First-principles data

We ran Boltzmann transport at a constant relaxation time (r2SCAN's bands fitted to HSE06's, with spin-orbit coupling) on CuSbTeSe in R3m (temperature: 300, bands: hse06, doping: 20) and found that its Seebeck coefficient at 300 K and an electron concentration of 10²⁰ cm⁻³ in the constant relaxation time approximation is -35 μV K⁻¹, its electron conductivity effective mass m*_c (n = 10²⁰ cm⁻³, T = 300 K) is 0.21 m_e, its Fermi surface complexity factor at 300 K for an electron concentration of 10²⁰ cm⁻³ is 1.3, its peak thermoelectric power factor (PF) for electrons at 300 K with a constant relaxation time of 10 fs is 2.3 μW/(cm K²), its best-axis power factor S²σ at optimal electron doping at 300 K for a relaxation time of 10 fs is 8.9 μW/(cm K²) and its best-to-worst-axis S²σ ratio at 300 K, at the electron concentration that maximises the best-axis S²σ is 1.8. We ran Boltzmann transport at a constant relaxation time (r2SCAN's bands fitted to HSE06's, without spin-orbit coupling) on MgZnSc3SbS8 in R3m (temperature: 300, bands: hse06, doping: 20) and found that its Seebeck coefficient at 300 K and an electron concentration of 10²⁰ cm⁻³ in the constant relaxation time approximation is -56 μV K⁻¹, its electron conductivity effective mass m*_c (n = 10²⁰ cm⁻³, T = 300 K) is 0.47 m_e, its Fermi surface complexity factor at 300 K for an electron concentration of 10²⁰ cm⁻³ is 0.8, its peak thermoelectric power factor (PF) for electrons at 300 K with a constant relaxation time of 10 fs is 2.5 μW/(cm K²), its best-axis power factor S²σ at optimal electron doping at 300 K for a relaxation time of 10 fs is 2.6 μW/(cm K²) and its best-to-worst-axis S²σ ratio at 300 K, at the electron concentration that maximises the best-axis S²σ is 1.1. When GeAs3 in R-3m, no. 166 (temperature: 300, bands: hse06, doping: 20) is calculated with Boltzmann transport at a constant relaxation time (r2SCAN's bands fitted to HSE06's, with spin-orbit coupling), the Seebeck coefficient at 300 K and an electron concentration of 10²⁰ cm⁻³ in the constant relaxation time approximation is -21 μV K⁻¹, the electron conductivity effective mass m*_c (n = 10²⁰ cm⁻³, T = 300 K) is 0.37 m_e, the Fermi surface complexity factor at 300 K for an electron concentration of 10²⁰ cm⁻³ is 4.9, the constant-relaxation-time thermoelectric power for 10²⁰ holes/cm³ at 300 K is -7 μV K⁻¹, the hole conductivity effective mass m*_c (p = 10²⁰ cm⁻³, T = 300 K) is 0.25 m_e and the complexity factor (p-type, 10²⁰ carriers/cm³, 300 K) is 2.1. When Cu2HgSnTe4 in I-4, no. 82 is calculated with Boltzmann transport at a constant relaxation time (r2SCAN's bands fitted to HSE06's, with spin-orbit coupling), the Seebeck coefficient at 300 K and an electron concentration of 10²⁰ cm⁻³ in the constant relaxation time approximation is -64 μV K⁻¹, the hole conductivity effective mass m*_c (p = 10²⁰ cm⁻³, T = 300 K) is 0.42 m_e, the constant-relaxation-time thermoelectric power for 10²⁰ holes/cm³ at 300 K is 78 μV K⁻¹, the best-to-worst-axis S²σ ratio at 300 K, at the electron concentration that maximises the best-axis S²σ is 1.8, the best-to-worst-axis S²σ ratio at 300 K, at the hole concentration that maximizes the best-axis S²σ is 1.0 and the Fermi surface complexity factor at 300 K for an electron concentration of 10²⁰ cm⁻³ is 2.0. When HfTeSe in P2/m, no. 10 (temperature: 300, bands: hse06, doping: 20) is calculated with Boltzmann transport at a constant relaxation time (r2SCAN's bands fitted to HSE06's, with spin-orbit coupling), the Seebeck coefficient at 300 K and an electron concentration of 10²⁰ cm⁻³ in the constant relaxation time approximation is -92 μV K⁻¹, the electron conductivity effective mass m*_c (n = 10²⁰ cm⁻³, T = 300 K) is 0.48 m_e, the Fermi surface complexity factor at 300 K for an electron concentration of 10²⁰ cm⁻³ is 1.8, the constant-relaxation-time thermoelectric power for 10²⁰ holes/cm³ at 300 K is 52 μV K⁻¹, the hole conductivity effective mass m*_c (p = 10²⁰ cm⁻³, T = 300 K) is 0.20 m_e and the complexity factor (p-type, 10²⁰ carriers/cm³, 300 K) is 2.6. We ran Boltzmann transport at a constant relaxation time (r2SCAN's bands fitted to HSE06's, with spin-orbit coupling) on Ga2GeSi5As2 in R-3m (temperature: 300, bands: hse06, doping: 20) and found that its Seebeck coefficient at 300 K and an electron concentration of 10²⁰ cm⁻³ in the constant relaxation time approximation is -107 μV K⁻¹, its electron conductivity effective mass m*_c (n = 10²⁰ cm⁻³, T = 300 K) is 0.29 m_e, its Fermi surface complexity factor at 300 K for an electron concentration of 10²⁰ cm⁻³ is 5.0, its peak thermoelectric power factor (PF) for electrons at 300 K with a constant relaxation time of 10 fs is 11.2 μW/(cm K²), its best-axis power factor S²σ at optimal electron doping at 300 K for a relaxation time of 10 fs is 16.8 μW/(cm K²) and its best-to-worst-axis S²σ ratio at 300 K, at the electron concentration that maximises the best-axis S²σ is 430.0. When Sr4Ag2HgCd3V6O24 in C2/c, no. 15 (temperature: 300, doping: 20) is calculated with a constant relaxation time in r2SCAN with spin-orbit coupling, the Seebeck coefficient at 300 K and an electron concentration of 10²⁰ cm⁻³ in the constant relaxation time approximation is -260 μV K⁻¹ and the constant-relaxation-time thermoelectric power for 10²⁰ holes/cm³ at 300 K is 334 μV K⁻¹. We ran Boltzmann transport at a constant relaxation time (r2SCAN's bands fitted to HSE06's, with spin-orbit coupling) on Y2BiO2 in Cmce (temperature: 300, bands: hse06, doping: 20) and found that its Seebeck coefficient at 300 K and an electron concentration of 10²⁰ cm⁻³ in the constant relaxation time approximation is 15 μV K⁻¹, its electron conductivity effective mass m*_c (n = 10²⁰ cm⁻³, T = 300 K) is 0.27 m_e, its Fermi surface complexity factor at 300 K for an electron concentration of 10²⁰ cm⁻³ is 9.4, its constant-relaxation-time thermoelectric power for 10²⁰ holes/cm³ at 300 K is 16 μV K⁻¹, its hole conductivity effective mass m*_c (p = 10²⁰ cm⁻³, T = 300 K) is 0.11 m_e and its complexity factor (p-type, 10²⁰ carriers/cm³, 300 K) is 21.4. When LaScPd2Bi2 in R3m (temperature: 300, bands: hse06, doping: 20) is calculated with Boltzmann transport at a constant relaxation time (r2SCAN's bands fitted to HSE06's, with spin-orbit coupling), the Seebeck coefficient at 300 K and an electron concentration of 10²⁰ cm⁻³ in the constant relaxation time approximation is -207 μV K⁻¹, the electron conductivity effective mass m*_c (n = 10²⁰ cm⁻³, T = 300 K) is 0.60 m_e, the Fermi surface complexity factor at 300 K for an electron concentration of 10²⁰ cm⁻³ is 7.0, the peak thermoelectric power factor (PF) for electrons at 300 K with a constant relaxation time of 10 fs is 21.9 μW/(cm K²), the best-axis power factor S²σ at optimal electron doping at 300 K for a relaxation time of 10 fs is 22.4 μW/(cm K²) and the best-to-worst-axis S²σ ratio at 300 K, at the electron concentration that maximises the best-axis S²σ is 1.0. We ran Boltzmann transport at a constant relaxation time (r2SCAN's bands fitted to HSE06's, with spin-orbit coupling) on Ba2Sr4Ge3N4 in Ccce, no. 68 (temperature: 300, bands: hse06, doping: 20) and found that its Seebeck coefficient at 300 K and an electron concentration of 10²⁰ cm⁻³ in the constant relaxation time approximation is -32 μV K⁻¹, its electron conductivity effective mass m*_c (n = 10²⁰ cm⁻³, T = 300 K) is 3.71 m_e, its Fermi surface complexity factor at 300 K for an electron concentration of 10²⁰ cm⁻³ is 1.2, its peak thermoelectric power factor (PF) for electrons at 300 K with a constant relaxation time of 10 fs is 7.3 μW/(cm K²), its best-axis power factor S²σ at optimal electron doping at 300 K for a relaxation time of 10 fs is 14.3 μW/(cm K²) and its best-to-worst-axis S²σ ratio at 300 K, at the electron concentration that maximises the best-axis S²σ is 5.2. When AgCuHgSnTe4 in I-4, no. 82 (temperature: 300, doping: 20) is calculated with a constant relaxation time in r2SCAN with spin-orbit coupling, the Seebeck coefficient at 300 K and an electron concentration of 10²⁰ cm⁻³ in the constant relaxation time approximation is -44 μV K⁻¹ and the constant-relaxation-time thermoelectric power for 10²⁰ holes/cm³ at 300 K is 29 μV K⁻¹.